Calculated properties

Task: estimate the r²SCAN result for ScTiCoIr (#216).
Answer: unscreened plasma energy of free electrons 3.32 eV, lowest plasmon 14.50 eV, sunlight absorbed by an opaque piece 48 %, daylight through a 10 nm film 17 % and mean interband ε2 from 800 to 2500 nm 24

Q: What does r²SCAN give for Ba2ScPd3As4 (P-4m2) (remark: metallic, and in good metals electrons carry most of the heat)?
A: The bulk over shear modulus is 2.04, the longitudinal sound speed is 4.16 km/s, the transverse sound speed is 2.26 km/s, the mean sound speed is 2.53 km/s, the Debye temperature is 268 K and the minimum lattice thermal conductivity is 0.61 W/(m K).

Q: What does r²SCAN give for Sr2AgZn (#38)?
A: The interband ε2 (0.5 eV) is 73, the interband ε2 (0.75 eV) is 51, the interband ε2 (1 eV) is 27, the interband ε2 (1.25 eV) is 20, the interband ε2 (1.5 eV) is 13 and the interband ε2 (2 eV) is 8.4.

Task: estimate the r²SCAN result for La2Mo2O9 (#1).
Answer: distance to the next valence band 0.11 eV

Task: estimate the r2SCAN+rVV10 result for BaMgSbF (#129).
Answer: mean Bader basin volume (Ba) 26.2 Å³, mean Bader basin volume (Mg) 7.3 Å³, mean Bader basin volume (Sb) 53.8 Å³ and mean Bader basin volume (F) 15.2 Å³

Task: estimate the r²SCAN result for La2Rh4Ga3Sn (P-4m2).
Answer: calculated band gap 0.0 eV

Task: estimate the r²SCAN result for Ba2CaPt9 (#166).
Answer: colour CIELAB (L*) 80, colour CIELAB (a*) 0.00, colour CIELAB (b*) 5 and colour CIELAB (C*) 5

Task: estimate the r2SCAN+rVV10 result for Pb2U3S8 (#12).
Answer: net magnetic moment 0.5 μB/atom

Task: estimate the r²SCAN result for KEuVO4 (#63).
Answer: formation energy -2.8 eV/atom

Task: estimate the r²SCAN result for Sc2RuPt3Si4 (#115).
Answer: elastic constant (C11) 255 GPa, elastic constant (C12) 132 GPa, elastic constant (C13) 151 GPa, elastic constant (C33) 259 GPa, elastic constant (C44) 55.9 GPa and elastic constant (C66) 89.2 GPa

Task: estimate the r2SCAN+U result for MgV4O8 (#6).
Answer: bulk modulus 134 GPa

Task: estimate the r²SCAN result for SrRu2O6 (#162).
Answer: gap slope with pressure -6.5 meV/GPa, calculated gap slope with log volume 0.60 eV, calculated least direct gap slope with log volume 0.35 eV, log moment slope with log volume 0.23 and hydrostatic bulk modulus 92.0 GPa

Q: What does r2SCAN+U give for CaV2O4 (P1)?
A: The density is 4.04 g/cm³.

Q: What does r²SCAN give for ZrFe4Ir (F-43m)?
A: The field gradient Vzz (Zr) is 0.00 ×10²¹ V/m², the field gradient Vzz (Fe) is -6.18 ×10²¹ V/m², the field gradient's asymmetry (Fe) is 0.00 and the field gradient Vzz (Ir) is 0.00 ×10²¹ V/m².

Task: estimate the r²SCAN result for HfPt2Ag (#123).
Answer: mean Bader charge (Hf) 1.96 e, mean Bader charge (Pt) -1.00 e and mean Bader charge (Ag) 0.04 e

Q: What does r2SCAN+rVV10 give for Tl5AuCl4 (I4/m)?
A: The volume is 30 Å³/atom.

Q: What does r²SCAN give for Sc2WMoC3 (#8)?
A: The states at the Fermi level per eV per atom of its element (Sc 3d) is 0.24, the states at the Fermi level per eV per atom of its element (W 5d) is 0.52, the states at the Fermi level per eV per atom of its element (Mo 4d) is 0.59 and the states at the Fermi level per eV per atom of its element (C 2p) is 0.099.

Task: estimate the r²SCAN result for ZnH4C4O4 (C2).
Answer: mean electron effective mass 3.30 m_e

Task: estimate the r²SCAN result for Hf3NiPdAuAl3 (P-6).
Answer: mean Bader basin volume (Hf) 14.3 Å³, mean Bader basin volume (Ni) 25.3 Å³, mean Bader basin volume (Pd) 26.1 Å³, mean Bader basin volume (Au) 29.2 Å³ and mean Bader basin volume (Al) 9.9 Å³

Task: estimate the r2SCAN + spin-orbit coupling result for C13H10FNO4S (Pc).
Answer: r2SCAN gap with the coupling 2.89 eV

Task: estimate the r²SCAN result for Pt5Ag3 (#38).
Answer: permittivity at 633 nm (ε1) -13 and permittivity at 633 nm (ε2) 19

Task: estimate the r²SCAN result for Ti6CuP2 (#189).
Answer: mean interband ε2 from 800 to 2500 nm 34

Task: estimate the r²SCAN result for Hf5RhSb2 (#140).
Answer: net spin moment (with spin-orbit coupling) 0.17 μB per formula unit

Q: What does r²SCAN give for YAuIn2 (#123)?
A: The permittivity at 633 nm (ε1) is -13 and the permittivity at 633 nm (ε2) is 25.

Task: estimate the r²SCAN result for ordered ZrGe0.75Si0.25 (#6).
Answer: resistivity times mean free path along worst axis 45.4 ×10⁻¹⁶ Ω m²

Task: estimate the r²SCAN result for Sr3Ni2As4 (C2/m).
Answer: permittivity at 633 nm (ε1) 1.0 and permittivity at 633 nm (ε2) 17

Task: estimate the r²SCAN result for MgCuSn (#189).
Answer: colour CIELAB (L*) 87, colour CIELAB (a*) -3, colour CIELAB (b*) 0.00 and colour CIELAB (C*) 3

Q: What does r²SCAN give for NaGaUO5 (#15)?
A: The electrons per atom (filled shells, Ga 4s) is 0.5, the band centre from the valence band top (filled shells, Ga 4s) is -6.12 eV, the electrons per atom (filled shells, Ga 4p) is 0.7, the band centre from the valence band top (filled shells, Ga 4p) is -3.13 eV, the electrons per atom (filled shells, U 6d) is 1.7 and the band centre from the valence band top (filled shells, U 6d) is -3.06 eV.

Q: What does r²SCAN give for NbCuSi (#129)?
A: The volume is 14 Å³/atom.

Task: estimate the r²SCAN result for Co2NiRh3 (Cmmm).
Answer: mean Bader charge (Co) 0.39 e, mean Bader charge (Ni) 0.16 e and mean Bader charge (Rh) -0.31 e

Task: estimate the r²SCAN result for TiV5C6 (#12).
Answer: mean Bader basin volume (Ti) 7.4 Å³, mean Bader basin volume (V) 7.5 Å³ and mean Bader basin volume (C) 10.7 Å³

Q: What does r2SCAN shifted to the HSE06 gap give for Ag2BiSbSe4 (#74)?
A: The refractive index at 589 nm (along a) is 5.89, the refractive index at 589 nm (along b) is 6.13 and the refractive index at 589 nm (along c) is 6.08.